Relaxed structures from a DFT study of one HF molecule in amorphous SiOₓ with x = 1.5 (modelled as Si44O66)

They can include metastable forms, forms that only their symmetry keeps from distorting, and reference structures, such as a clean host or a free molecule. Many lattices were held, and may come from another functional. Learned potentials proposed many of the starting structures, and made any amorphous part.

A cell of the film with one added HF (1 F, 1 H, 66 O and 44 Si atoms), relaxed in r2SCAN+rVV10:
112
Lattice="11.9118 0.0779 0.0449 0.0777 11.8658 0.1888 0.0449 0.1892 12.0088" pbc="T T T"
O 3.506 1.663 0.148
Si 9.964 3.259 0.236
O 10.384 9.294 0.197
O 1.758 11.546 0.215
O 6.223 8.85 0.264
O 6.119 1.277 0.431
O 8.86 4.405 0.635
O 2.906 5.197 0.698
O 1.731 7.532 0.698
O 4.99 3.653 0.821
Si 7.276 9.901 1.019
Si 8.607 5.938 1.103
O 9.983 6.838 1.182
Si 6.403 0.082 1.506
Si 10.607 8.33 1.518
Si 1.942 10.66 1.575
Si 3.91 4.458 1.717
Si 1.033 8.492 1.806
O 3.571 10.47 1.774
O 0.666 2.746 1.935
Si 10.962 2.632 2.189
O 7.551 0.571 2.578
O 4.7 5.505 2.646
O 7.872 6.001 2.551
O 3.039 3.545 2.729
O 9.774 8.979 2.775
Si 4.587 11.238 2.8
O 10.744 1.192 2.928
O 1.449 11.539 2.866
Si 8.149 9.157 3.1
O 3.75 0.704 3.224
Si 1.666 2.87 3.223
O 10.487 3.831 3.209
O 1.595 8.146 3.31
H 4.769 1.907 3.44
F 5.528 2.503 3.447
Si 2.154 0.658 3.745
Si 7.559 7.028 3.788
O 4.852 10.236 4.064
Si 4.753 5.932 4.204
O 6.024 6.929 4.3
O 7.936 10.292 4.272
Si 8.086 11.924 4.261
Si 10.194 0.735 4.413
O 0.922 3.768 4.376
Si 11.245 4.204 4.617
O 3.356 6.64 4.604
Si 2.452 7.981 4.689
O 11.07 5.793 4.828
O 8.528 6.618 5.029
O 7.079 0.772 5.223
O 4.966 4.73 5.241
Si 3.929 9.704 5.318
O 11.224 11.436 5.257
O 8.457 3.019 5.729
Si 9.999 6.681 5.655
O 10.614 8.186 5.685
Si 10.06 2.624 5.817
O 3.859 2.435 5.908
O 1.374 7.88 5.914
Si 2.42 11.45 5.997
Si 7.075 2.202 6.051
Si 5.14 3.435 6.171
O 4.999 9.133 6.423
Si 0.204 10.852 6.498
Si 11.922 8.604 6.591
Si 3.107 1.423 6.944
O 9.944 6.121 7.179
O 10.473 2.213 7.343
O 7.042 1.87 7.645
O 1.898 2.265 7.65
O 5.113 3.867 7.756
O 11.569 11.646 7.914
Si 5.384 9.069 7.992
O 4.201 1.014 8.087
O 11.665 7.922 8.062
O 8.908 0.211 8.154
Si 10.411 0.864 8.244
O 6.979 9.267 8.29
Si 10.388 6.99 8.481
O 4.886 7.667 8.629
O 4.545 10.259 8.7
Si 7.575 0.918 8.808
O 9.139 7.897 8.905
Si 1.818 2.934 9.125
O 0.546 3.915 9.21
Si 4.711 3.961 9.311
Si 4.806 11.733 9.288
O 3.101 3.871 9.423
Si 8.005 8.863 9.52
O 6.409 11.872 9.504
O 10.772 5.991 9.672
O 10.691 1.334 9.768
O 5.208 5.378 9.881
O 8.107 1.74 10.101
Si 4.903 6.949 10.101
O 1.787 1.716 10.195
O 8.805 10.145 10.18
O 5.297 2.829 10.346
Si 11.904 5.062 10.339
O 3.928 11.841 10.634
O 3.455 7.16 10.792
Si 9.518 1.566 10.9
O 1.155 5.926 10.872
Si 2.703 0.848 11.199
Si 6.736 7.854 11.22
O 11.244 4.224 11.532
Si 9.196 10.456 11.742
Si 2.333 6.539 11.772
Si 5.033 2.506 11.928
O 9.598 12.03 11.94
O 7.66 6.769 12.008

A cell of the film with one added HF (1 F, 1 H, 66 O and 44 Si atoms), relaxed in r2SCAN+rVV10:
112
Lattice="11.9118 0.0779 0.0449 0.0777 11.8658 0.1888 0.0449 0.1892 12.0088" pbc="T T T"
O 3.483 1.671 0.137
Si 9.977 3.264 0.239
O 10.394 9.295 0.2
O 1.749 11.536 0.216
O 6.232 8.841 0.268
O 6.098 1.237 0.394
O 2.952 5.168 0.649
O 8.862 4.397 0.651
O 1.718 7.479 0.731
O 5.015 3.59 0.895
Si 7.288 9.891 1.018
Si 8.603 5.936 1.1
O 9.974 6.84 1.179
Si 10.608 8.327 1.521
Si 1.934 10.649 1.576
Si 3.923 4.46 1.716
Si 6.458 11.926 1.68
Si 1.032 8.476 1.814
O 3.559 10.438 1.772
O 0.691 2.778 1.967
Si 10.987 2.646 2.193
O 7.866 6.005 2.548
O 7.484 0.62 2.586
O 4.726 5.527 2.615
O 3.054 3.598 2.775
O 9.777 8.978 2.779
Si 4.571 11.232 2.791
O 10.747 1.208 2.927
O 1.432 11.537 2.859
Si 8.153 9.16 3.101
O 3.746 0.686 3.194
Si 1.703 2.864 3.247
O 10.519 3.843 3.22
O 1.591 8.142 3.32
Si 2.182 0.642 3.725
Si 7.569 7.029 3.792
O 4.862 10.223 4.052
Si 4.763 5.932 4.184
Si 8.065 11.948 4.245
O 6.039 6.917 4.319
O 7.933 10.316 4.253
Si 10.182 0.745 4.405
O 0.952 3.766 4.432
Si 11.248 4.203 4.639
O 3.364 6.633 4.578
Si 2.462 7.976 4.691
O 11.103 5.792 4.846
O 8.555 6.606 5.016
O 7.06 0.801 5.208
O 4.979 4.677 5.162
Si 3.941 9.699 5.309
O 11.205 11.447 5.255
O 8.441 3.031 5.741
Si 10.019 6.684 5.658
O 10.626 8.19 5.678
Si 10.042 2.624 5.824
H 1.837 4.472 5.816
O 3.819 2.459 5.937
O 1.386 7.894 5.916
Si 2.422 11.439 5.98
Si 7.059 2.212 6.066
Si 5.106 3.446 6.185
O 5.013 9.141 6.42
Si 0.199 10.858 6.487
F 2.136 4.883 6.615
Si 11.932 8.612 6.588
Si 3.089 1.402 6.946
O 9.953 6.127 7.181
O 10.457 2.21 7.345
O 7.029 1.874 7.655
O 1.845 2.184 7.658
O 5.129 3.904 7.758
O 11.557 11.643 7.906
Si 5.387 9.075 7.99
O 4.201 1.017 8.082
O 11.664 7.942 8.062
O 8.895 0.214 8.157
Si 10.402 0.858 8.244
O 6.982 9.273 8.294
Si 10.398 6.999 8.481
O 4.886 7.675 8.627
O 4.546 10.264 8.699
Si 7.568 0.923 8.819
O 9.139 7.896 8.902
Si 1.788 2.912 9.106
O 0.52 3.894 9.206
Si 4.686 3.968 9.309
Si 4.798 11.737 9.29
O 3.084 3.831 9.39
Si 8.009 8.863 9.52
O 6.4 11.882 9.517
O 10.784 6.005 9.674
O 10.688 1.325 9.768
O 5.151 5.388 9.899
O 8.109 1.746 10.108
Si 4.887 6.967 10.102
O 1.754 1.712 10.203
O 8.812 10.143 10.18
Si 11.912 5.06 10.328
O 5.287 2.853 10.357
O 3.91 11.846 10.628
O 3.448 7.209 10.804
Si 9.522 1.565 10.904
O 1.18 5.907 10.853
Si 2.68 0.846 11.195
Si 6.736 7.848 11.216
O 11.246 4.243 11.535
Si 9.204 10.453 11.742
Si 2.343 6.531 11.766
Si 5.02 2.49 11.929
O 9.597 12.029 11.945
O 7.654 6.75 11.998

A cell of the film with one added HF (1 F, 1 H, 66 O and 44 Si atoms), relaxed in r2SCAN+rVV10:
112
Lattice="11.9118 0.0779 0.0449 0.0777 11.8658 0.1888 0.0449 0.1892 12.0088" pbc="T T T"
O 3.504 1.694 0.177
O 10.384 9.305 0.23
Si 9.969 3.262 0.285
O 6.211 8.857 0.299
O 1.773 11.553 0.259
O 6.118 1.266 0.442
O 8.862 4.414 0.686
O 2.952 5.193 0.707
O 1.723 7.503 0.77
O 5.029 3.638 0.902
Si 7.272 9.906 1.041
Si 8.609 5.95 1.134
O 9.96 6.865 1.252
Si 6.394 0.08 1.529
Si 10.61 8.359 1.563
Si 1.959 10.663 1.618
Si 3.933 4.468 1.756
O 3.584 10.455 1.811
Si 1.037 8.5 1.852
O 0.691 2.78 1.974
Si 10.99 2.655 2.237
O 7.551 0.589 2.582
O 7.858 5.95 2.604
O 4.723 5.532 2.674
O 3.07 3.575 2.785
O 9.778 9.016 2.815
Si 4.588 11.253 2.84
O 1.447 11.533 2.906
O 10.777 1.218 2.98
H 7.378 4.335 3.027
Si 8.151 9.184 3.124
O 3.754 0.699 3.241
Si 1.702 2.874 3.263
F 7.039 3.498 3.328
O 10.51 3.854 3.256
O 1.577 8.162 3.366
Si 2.187 0.662 3.761
Si 7.573 7.044 3.83
O 4.868 10.236 4.098
Si 4.754 5.947 4.238
O 7.929 10.323 4.291
Si 8.092 11.96 4.265
O 0.953 3.765 4.422
O 6.047 6.92 4.353
Si 10.201 0.758 4.455
O 3.366 6.669 4.628
Si 11.281 4.21 4.666
Si 2.455 8.006 4.732
O 11.115 5.802 4.874
O 8.57 6.62 5.039
O 7.086 0.85 5.199
O 4.941 4.732 5.263
O 11.215 11.458 5.319
Si 3.935 9.727 5.352
Si 10.035 6.689 5.687
O 10.635 8.198 5.717
O 8.495 3.06 5.848
Si 10.088 2.64 5.876
O 3.876 2.454 5.975
O 1.391 7.891 5.97
Si 2.428 11.47 6.026
Si 7.095 2.248 6.074
Si 5.145 3.462 6.222
O 5 9.145 6.461
Si 0.216 10.87 6.544
Si 11.936 8.622 6.634
Si 3.116 1.429 6.987
O 9.959 6.13 7.209
O 10.535 2.213 7.388
O 7.014 1.854 7.656
O 1.893 2.262 7.684
O 5.143 3.909 7.803
Si 5.382 9.081 8.028
O 11.582 11.637 7.976
O 4.199 1.027 8.146
O 11.661 7.942 8.104
O 8.921 0.24 8.186
Si 10.433 0.87 8.292
O 6.981 9.263 8.324
Si 10.394 6.995 8.516
O 4.876 7.681 8.666
O 4.557 10.274 8.745
Si 7.579 0.937 8.832
O 9.129 7.879 8.945
Si 1.821 2.929 9.159
O 0.55 3.911 9.254
Si 4.819 11.746 9.338
O 3.105 3.869 9.444
Si 4.713 3.98 9.353
O 6.424 11.885 9.548
Si 8.005 8.861 9.553
O 10.786 5.997 9.705
O 10.698 1.343 9.819
O 5.182 5.401 9.939
O 8.114 1.777 10.116
Si 4.886 6.973 10.142
O 1.794 1.711 10.228
O 8.816 10.14 10.2
O 5.308 2.859 10.392
Si 11.911 5.063 10.377
O 3.95 11.85 10.69
O 3.439 7.201 10.833
Si 9.511 1.578 10.935
O 1.163 5.919 10.918
Si 2.713 0.856 11.241
Si 6.726 7.864 11.255
O 11.235 4.236 11.569
Si 2.34 6.542 11.815
Si 9.192 10.458 11.765
Si 5.041 2.515 11.97
O 9.572 12.036 11.964
O 7.643 6.78 12.065

A cell of the film with one added HF (1 F, 1 H, 66 O and 44 Si atoms), relaxed in r2SCAN+rVV10:
112
Lattice="11.9118 0.0779 0.0449 0.0777 11.8658 0.1888 0.0449 0.1892 12.0088" pbc="T T T"
O 3.478 1.654 0.08
Si 9.971 3.247 0.207
O 6.232 8.822 0.234
O 6.093 1.226 0.366
O 8.853 4.381 0.604
O 2.937 5.156 0.6
O 1.713 7.471 0.67
O 5.008 3.586 0.837
Si 8.596 5.922 1.047
Si 7.282 9.879 0.984
O 9.973 6.815 1.144
Si 10.602 8.306 1.482
Si 1.931 10.625 1.533
Si 6.451 11.913 1.649
Si 3.91 4.443 1.664
O 3.555 10.409 1.73
Si 1.028 8.456 1.764
O 0.68 2.758 1.907
Si 10.979 2.646 2.165
O 7.84 5.999 2.485
O 7.468 0.609 2.563
O 4.7 5.513 2.576
O 3.051 3.559 2.706
O 9.77 8.956 2.741
Si 4.564 11.211 2.748
O 1.424 11.507 2.817
O 10.747 1.204 2.899
O 3.736 0.663 3.143
Si 8.146 9.153 3.065
Si 1.694 2.847 3.193
O 10.51 3.842 3.195
O 1.597 8.109 3.267
Si 2.171 0.628 3.673
Si 7.553 7.017 3.734
O 4.859 10.208 4.012
Si 4.754 5.909 4.146
O 7.934 10.306 4.222
Si 8.065 11.941 4.22
O 6.03 6.895 4.272
Si 10.184 0.73 4.372
O 0.948 3.729 4.363
Si 11.278 4.175 4.608
O 3.363 6.612 4.569
Si 2.465 7.96 4.639
O 11.121 5.763 4.861
O 8.561 6.581 4.94
O 4.969 4.657 5.124
O 7.083 0.807 5.194
O 11.199 11.421 5.221
Si 3.935 9.688 5.268
Si 10.013 6.678 5.593
O 10.624 8.176 5.632
O 8.474 3.031 5.732
Si 10.071 2.604 5.797
O 3.871 2.399 5.853
O 1.387 7.864 5.866
Si 2.416 11.434 5.938
Si 7.086 2.222 6.052
Si 5.121 3.425 6.142
O 5.008 9.12 6.372
Si 0.202 10.843 6.45
Si 11.939 8.594 6.533
Si 3.108 1.4 6.892
O 9.854 6.151 7.143
O 10.492 2.188 7.318
H 8.267 5.609 7.434
O 7.035 1.887 7.641
O 1.905 2.255 7.597
O 5.024 3.854 7.715
F 7.377 5.42 7.706
Si 5.39 9.048 7.941
O 11.556 11.612 7.877
O 4.194 0.99 8.043
O 11.68 7.878 7.99
O 8.895 0.21 8.111
Si 10.407 0.836 8.214
O 6.987 9.249 8.241
Si 10.392 6.999 8.451
O 4.882 7.652 8.577
O 4.553 10.238 8.654
Si 7.57 0.912 8.788
O 9.175 7.929 8.894
Si 1.805 2.895 9.083
O 0.528 3.873 9.165
Si 4.801 11.711 9.245
Si 4.681 3.949 9.283
O 3.074 3.832 9.427
Si 8.001 8.867 9.485
O 6.403 11.861 9.467
O 10.772 5.961 9.602
O 10.688 1.295 9.741
O 5.154 5.366 9.863
O 1.759 1.658 10.131
O 8.11 1.711 10.09
Si 4.891 6.943 10.051
O 8.79 10.155 10.15
O 5.295 2.825 10.312
Si 11.905 5.037 10.286
O 3.922 11.812 10.59
O 3.444 7.184 10.745
O 1.159 5.905 10.802
Si 9.526 1.54 10.881
Si 2.687 0.814 11.146
Si 6.732 7.837 11.17
O 11.236 4.225 11.49
Si 2.336 6.517 11.711
Si 9.197 10.44 11.713
Si 5.018 2.475 11.885
O 7.666 6.742 11.934
O 9.608 12.01 11.931
O 10.426 9.457 12.165
O 1.797 11.7 12.179

A cell of the film with one added HF (1 F, 1 H, 66 O and 44 Si atoms), relaxed in r2SCAN+rVV10:
112
Lattice="12.0841 -0.2065 0.1246 -0.2069 12.0452 -0.0414 0.1246 -0.0413 11.9298" pbc="T T T"
Si 6.692 8.303 0.141
O 4.598 4.883 0.303
Si 9.568 11.263 0.463
Si 4.133 3.369 0.617
Si 3.239 8.499 0.721
O 10.6 3.917 0.882
O 2.595 3.381 1.115
Si 8.809 8.309 1.059
Si 0.732 7.142 1.182
O 9.356 9.836 1.187
O 1.16 5.588 1.258
O 9.746 0.4 1.573
O 1.964 8.089 1.644
O 5.099 2.897 1.838
Si 5.238 8.755 1.81
Si 1.671 4.295 2.086
O 11.544 7.208 2.24
F 8.181 4.797 2.314
Si 10.848 3.358 2.418
O 5.624 10.218 2.423
O 0.394 3.382 2.502
O 8.957 7.683 2.546
H 7.352 5.013 2.758
O 5.576 7.517 2.832
Si 9.997 1.241 2.925
Si 10.295 7.122 3.287
O 3.589 11.693 3.309
Si 5.577 3.288 3.363
O 5.921 4.954 3.461
Si 5.093 11.145 3.615
O 8.596 1.516 3.688
O 6.28 0.343 3.9
O 10.913 0.326 3.91
Si 5.242 6.401 3.931
O 3.64 6.237 4.048
Si 2.596 4.95 4.095
Si 10.198 4.959 4.059
O 1.087 11.727 4.139
Si 7.086 1.735 4.226
Si 2.775 0.221 4.479
O 2.778 1.832 4.464
O 10.699 8.087 4.524
Si 3.735 3.104 4.823
O 11.51 5.123 5.044
O 4.995 10.214 4.951
Si 11.73 11.787 4.96
O 8.992 4.56 5.127
O 5.862 6.891 5.323
Si 0.856 5.017 5.576
O 11.223 10.407 5.606
Si 10.754 8.89 5.918
O 3.118 11.789 5.903
O 0.071 1.008 6.072
O 0.802 3.541 6.255
Si 4.343 10.798 6.34
O 10.33 2.676 6.42
O 4.079 3.172 6.423
Si 7.19 2.231 6.549
Si 9.028 3.667 6.505
O 1.152 6.12 6.704
O 7.907 10.483 6.776
Si 11.817 2.223 6.866
Si 6.196 7.189 6.87
O 11.825 8.17 6.941
O 7.642 7.895 6.967
O 5.516 11.674 7.047
Si 8.737 9.096 7.101
O 2.382 8.371 7.152
O 7.916 0.987 7.384
Si 1.013 7.553 7.405
Si 5.128 2.858 7.643
O 6.306 5.757 7.589
O 5.027 8.052 7.599
Si 7.041 11.591 7.585
Si 3.743 9.06 7.698
O 9.22 4.563 7.855
O 11.963 2.06 8.458
O 4.453 1.788 8.685
Si 5.81 4.762 8.771
O 0.904 7.219 8.982
O 10.92 10.432 9.116
Si 9.611 9.394 9.246
O 3.507 9.561 9.222
O 6.984 11.308 9.17
Si 8.724 4.751 9.393
O 7.171 4.309 9.573
Si 0.458 1.675 9.726
O 4.785 5.581 9.743
O 8.838 6.337 9.71
O 2.07 1.931 9.853
Si 3.626 1.504 10.053
O 1.218 10.637 10.092
Si 0.014 6.726 10.238
Si 11.882 11.228 10.175
Si 9.98 7.348 10.306
Si 7.838 10.471 10.26
O 3.697 -0.078 10.386
O 9.649 3.878 10.397
Si 2.813 10.494 10.351
O 12.052 4.905 10.644
O 6.789 9.385 10.87
O 11.764 2.316 11.006
Si 11.043 3.751 11.224
O 4.324 2.356 11.255
Si 4.881 6.125 11.267
O 8.441 11.492 11.38
O 6.345 6.801 11.478
O 3.727 7.212 11.619
O 0.635 7.452 11.552
O 11.118 11.164 11.62
O 3.052 9.79 11.78
O 9.832 7.404 11.945

A cell of the film with one added HF (1 F, 1 H, 66 O and 44 Si atoms), relaxed in r2SCAN+rVV10:
112
Lattice="12.0841 -0.2065 0.1246 -0.2069 12.0452 -0.0414 0.1246 -0.0413 11.9298" pbc="T T T"
Si 6.675 8.311 0.132
O 4.582 4.889 0.296
Si 9.574 11.238 0.478
Si 4.142 3.371 0.626
Si 3.239 8.511 0.724
O 10.56 3.906 0.904
O 2.605 3.373 1.133
Si 8.796 8.291 1.051
Si 0.717 7.127 1.18
O 9.361 9.81 1.206
O 1.183 5.591 1.265
O 9.761 0.372 1.591
O 1.939 8.111 1.662
O 5.128 2.914 1.832
Si 5.24 8.765 1.819
Si 1.689 4.295 2.104
O 11.542 7.192 2.254
Si 10.852 3.33 2.43
O 5.627 10.234 2.411
O 0.397 3.394 2.502
O 8.938 7.616 2.519
O 5.583 7.537 2.836
Si 10.005 1.214 2.944
Si 10.277 7.107 3.291
H 1.868 8.585 3.299
O 3.588 11.688 3.298
Si 5.62 3.333 3.351
O 5.909 4.965 3.481
Si 5.096 11.158 3.608
O 8.602 1.521 3.686
O 10.896 0.304 3.946
O 6.277 0.364 3.878
Si 5.261 6.401 3.925
O 3.647 6.261 4.025
Si 10.22 4.948 4.091
Si 2.636 4.954 4.1
O 1.082 11.77 4.122
Si 7.086 1.751 4.213
F 1.816 8.783 4.228
Si 2.78 0.225 4.47
O 2.803 1.837 4.455
O 10.644 8.085 4.52
Si 3.778 3.096 4.81
O 5.018 10.232 4.946
O 11.557 5.125 5.019
Si 11.74 11.775 4.978
O 9.016 4.56 5.154
O 5.857 6.912 5.324
Si 0.894 5.001 5.576
O 11.261 10.382 5.612
Si 10.769 8.874 5.92
O 3.12 11.79 5.895
O 0.063 0.986 6.104
O 0.806 3.518 6.237
Si 4.338 10.79 6.33
O 10.334 2.669 6.437
O 4.081 3.171 6.422
Si 7.18 2.227 6.544
Si 9.027 3.651 6.524
O 1.166 6.085 6.725
O 7.903 10.473 6.782
Si 11.823 2.213 6.876
Si 6.2 7.195 6.867
O 11.824 8.127 6.935
O 7.657 7.883 6.97
Si 8.746 9.09 7.1
O 5.506 11.659 7.064
O 2.391 8.345 7.193
O 7.91 0.977 7.365
Si 1.022 7.528 7.405
Si 5.121 2.86 7.648
O 6.3 5.761 7.589
O 5.047 8.067 7.611
Si 7.036 11.584 7.585
Si 3.748 9.057 7.7
O 9.213 4.544 7.875
O 11.975 2.074 8.472
O 4.438 1.797 8.692
Si 5.793 4.772 8.77
O 0.895 7.195 8.986
O 10.919 10.434 9.119
Si 9.61 9.396 9.247
O 3.523 9.574 9.225
O 7.001 11.326 9.176
Si 8.705 4.752 9.405
O 7.15 4.322 9.587
Si 0.452 1.679 9.743
O 4.762 5.594 9.738
O 8.831 6.339 9.708
O 2.062 1.934 9.885
Si 3.623 1.51 10.065
O 1.22 10.642 10.085
Si 0.003 6.72 10.242
Si 11.88 11.226 10.181
Si 9.974 7.349 10.3
Si 2.815 10.501 10.347
Si 7.841 10.474 10.263
O 3.697 -0.072 10.399
O 9.621 3.882 10.423
O 12.029 4.904 10.678
O 6.78 9.392 10.863
O 11.743 2.315 11.021
Si 11.018 3.747 11.242
O 4.329 2.358 11.264
Si 4.859 6.129 11.264
O 8.446 11.474 11.401
O 6.319 6.814 11.467
O 3.7 7.21 11.638
O 0.635 7.451 11.557
O 11.122 11.139 11.63
O 3.035 9.792 11.782
O 9.824 7.388 11.941

A cell of the film with one added HF (1 F, 1 H, 66 O and 44 Si atoms), relaxed in r2SCAN+rVV10:
112
Lattice="12.0841 -0.2065 0.1246 -0.2069 12.0452 -0.0414 0.1246 -0.0413 11.9298" pbc="T T T"
Si 6.683 8.267 0.144
O 4.478 4.886 0.317
Si 9.522 11.231 0.484
Si 4.132 3.346 0.636
F 1.484 0.927 0.662
Si 3.24 8.525 0.726
H 1.807 1.79 0.905
O 10.582 3.94 0.889
Si 8.801 8.291 1.06
O 2.586 3.283 1.186
O 1.257 5.578 1.213
Si 0.764 7.121 1.167
O 9.311 9.825 1.255
O 9.701 0.396 1.565
O 1.96 8.104 1.641
O 5.137 2.913 1.831
Si 5.239 8.765 1.815
Si 1.695 4.313 2.117
O 11.569 7.107 2.24
Si 10.848 3.344 2.41
O 5.64 10.229 2.418
O 0.394 3.422 2.505
O 8.971 7.592 2.514
O 5.568 7.535 2.84
Si 10.01 1.222 2.912
Si 10.312 7.087 3.281
O 3.619 11.724 3.301
Si 5.625 3.324 3.358
O 5.888 4.96 3.488
Si 5.117 11.163 3.609
O 8.635 1.54 3.708
O 10.935 0.305 3.879
O 6.32 0.353 3.885
Si 5.258 6.405 3.936
Si 10.216 4.939 4.092
Si 2.641 4.959 4.118
O 3.643 6.273 4.08
O 1.108 11.726 4.13
Si 7.112 1.748 4.227
O 2.773 1.852 4.445
Si 2.789 0.239 4.462
O 10.706 8.087 4.491
Si 3.777 3.09 4.809
O 5.007 10.237 4.948
Si 11.748 11.78 4.942
O 11.556 5.079 5.022
O 9.009 4.559 5.154
O 5.878 6.915 5.325
Si 0.89 4.989 5.594
O 11.239 10.399 5.585
Si 10.755 8.887 5.892
O 3.129 11.816 5.892
O 0.07 1.008 6.05
O 0.814 3.53 6.304
Si 4.343 10.815 6.334
O 10.338 2.676 6.441
O 4.084 3.162 6.419
Si 9.034 3.66 6.53
Si 7.192 2.232 6.561
O 1.155 6.119 6.7
O 7.911 10.504 6.762
Si 11.821 2.205 6.886
Si 6.193 7.213 6.871
O 11.815 8.156 6.919
O 7.639 7.919 6.985
O 5.515 11.687 7.048
O 2.374 8.384 7.131
Si 8.741 9.115 7.084
O 7.908 0.995 7.417
Si 1.013 7.556 7.391
Si 5.131 2.872 7.645
O 6.301 5.787 7.605
O 5.018 8.073 7.594
Si 7.036 11.592 7.591
Si 3.73 9.076 7.692
O 9.223 4.57 7.871
O 11.943 2.007 8.474
O 4.467 1.812 8.7
Si 5.801 4.781 8.774
O 0.907 7.226 8.97
O 10.926 10.466 9.107
Si 9.628 9.418 9.222
O 3.476 9.56 9.218
O 6.967 11.273 9.169
Si 8.715 4.771 9.403
O 7.163 4.329 9.581
O 8.837 6.357 9.717
Si 0.457 1.668 9.758
O 2.067 1.956 9.827
O 4.771 5.577 9.759
Si 3.613 1.505 10.046
O 1.199 10.626 10.117
Si 0.015 6.738 10.226
Si 11.871 11.228 10.214
O 3.691 -0.079 10.343
Si 9.989 7.377 10.284
Si 7.826 10.43 10.25
O 9.63 3.896 10.416
Si 2.798 10.501 10.353
O 12.04 4.918 10.639
O 6.802 9.3 10.828
O 11.762 2.341 11.017
Si 11.033 3.769 11.224
O 4.298 2.339 11.276
Si 4.843 6.12 11.284
O 8.384 11.433 11.409
O 6.323 6.747 11.532
O 0.643 7.445 11.546
O 3.719 7.239 11.616
O 11.057 11.105 11.625
O 3.065 9.813 11.784
O 9.853 7.452 11.922

A cell of the film with one added HF (1 F, 1 H, 66 O and 44 Si atoms), relaxed in r2SCAN+rVV10:
112
Lattice="12.0841 -0.2065 0.1246 -0.2069 12.0452 -0.0414 0.1246 -0.0413 11.9298" pbc="T T T"
Si 6.689 8.34 0.156
O 4.593 4.929 0.297
Si 9.613 11.247 0.513
Si 4.15 3.412 0.629
Si 3.24 8.538 0.724
O 10.571 3.933 0.924
O 2.616 3.418 1.144
Si 8.809 8.298 1.071
Si 0.737 7.176 1.203
O 9.42 9.799 1.195
O 1.175 5.625 1.276
O 9.807 0.362 1.643
O 1.964 8.132 1.65
O 5.138 2.952 1.833
Si 5.233 8.801 1.82
Si 1.695 4.34 2.112
O 11.551 7.229 2.271
Si 10.867 3.353 2.448
O 5.606 10.279 2.399
O 0.413 3.425 2.521
O 8.947 7.625 2.54
O 5.557 7.581 2.854
Si 10.025 1.236 2.978
Si 10.293 7.135 3.307
O 3.585 11.708 3.33
Si 5.621 3.372 3.353
O 5.891 5.006 3.487
Si 5.109 11.198 3.608
O 8.613 1.555 3.7
O 6.256 0.429 3.872
Si 5.257 6.444 3.944
O 10.942 0.381 4.003
Si 2.639 4.987 4.117
Si 10.236 4.974 4.105
O 3.645 6.302 4.098
Si 7.095 1.794 4.211
F 8.243 10.424 4.187
O 1.102 11.747 4.205
Si 2.793 0.254 4.506
O 2.793 1.864 4.474
O 10.675 8.102 4.546
Si 3.781 3.122 4.814
O 5.054 10.279 4.958
Si 11.75 11.8 5.034
O 11.561 5.14 5.052
H 8.044 10.58 5.105
O 9.026 4.583 5.163
O 5.888 6.953 5.331
Si 0.901 5.018 5.601
O 11.236 10.41 5.654
Si 10.758 8.893 5.943
O 3.159 11.833 5.928
O 0.09 0.997 6.17
O 0.818 3.54 6.271
Si 4.368 10.818 6.346
O 10.346 2.679 6.435
O 4.096 3.197 6.425
Si 7.19 2.256 6.544
Si 9.044 3.669 6.527
O 1.175 6.114 6.742
O 7.933 10.501 6.788
Si 11.83 2.238 6.907
Si 6.198 7.21 6.883
O 7.641 7.921 7.027
O 11.827 8.152 6.954
O 5.535 11.664 7.106
O 2.381 8.388 7.176
Si 8.761 9.09 7.158
O 7.934 1.001 7.356
Si 1.023 7.553 7.429
O 6.312 5.769 7.585
O 5.027 8.065 7.619
Si 7.062 11.621 7.619
Si 5.131 2.884 7.653
Si 3.749 9.079 7.7
O 9.24 4.551 7.883
O 11.957 2.125 8.507
O 4.446 1.82 8.694
Si 5.811 4.788 8.777
O 0.91 7.227 9.009
O 10.93 10.46 9.137
O 3.527 9.608 9.218
O 7.059 11.363 9.203
Si 9.63 9.419 9.293
Si 8.725 4.768 9.409
O 7.17 4.335 9.587
O 4.788 5.62 9.739
O 8.843 6.36 9.689
Si 0.457 1.714 9.762
O 2.069 1.966 9.886
Si 3.629 1.543 10.07
O 1.236 10.678 10.077
Si 11.896 11.259 10.193
Si 0.015 6.742 10.264
Si 9.981 7.353 10.319
Si 7.871 10.503 10.308
O 3.71 -0.039 10.402
O 9.639 3.912 10.44
Si 2.828 10.533 10.35
O 12.049 4.924 10.69
O 6.797 9.429 10.887
O 11.758 2.34 11.053
O 4.332 2.398 11.266
Si 11.035 3.775 11.264
Si 4.877 6.168 11.263
O 8.476 11.501 11.446
O 6.341 6.846 11.473
O 3.721 7.253 11.614
O 0.621 7.484 11.575
O 11.152 11.173 11.646
O 3.049 9.825 11.779
O 9.805 7.364 11.954
